Computed values

Formula	System	Theory	Remark	Standard-state Gibbs free energy change (25 °C) [kJ mol⁻¹]
the aqueous conversion of [Cu(CHO2)(H2O)5]⁺ (octahedral, doublet, ligand bound by 1 carboxyl O) to [Cu(CHO2)(H2O)3]⁺ (square planar, doublet, ligand bound by 1 carboxyl O)	balanced by liquid water; ligand, in any protonation state: formate	r2SCAN-D4/SMD//B3LYP-D4 with no outer waters	not checked against measurements	13.4
aqueous conversion of [GeCl(OH)3] (tetrahedral, singlet) to [GeCl(OH)3(H2O)] (trigonal bipyramidal, singlet)	water gained or lost referenced to the liquid	ωB97M-V/SMD//B3LYP-D4 with no outer waters	not checked against measurements	14.0
the aqueous conversion of [In(CH5N)(H2O)5]³⁺ (octahedral, singlet, ligand bound by 1 amine N) to [In(CH5N)(H2O)6]³⁺ (pentagonal bipyramidal, singlet, ligand bound by 1 amine N)	balanced by liquid water; ligand, in any protonation state: methylamine	LC-ωPBE-D3(BJ)/SMD//B3LYP-D4 with no outer waters	not checked against measurements	19.3
aqueous conversion of [Ni(C2H6O2)(H2O)4]²⁺ (octahedral, triplet, ligand bound by 2 alcohol OH, protonated at coordinated alcohol O ×2) to [Ni(C2H6O2)(H2O)5]²⁺ (octahedral, triplet, ligand bound by 1 alcohol OH, protonated at alcohol O and coordinated alcohol O)	balanced by liquid water; ligand, in any protonation state: ethylene glycol	PBE0-D3(BJ)/SMD//B3LYP-D4 with no outer waters	not checked against measurements	8.5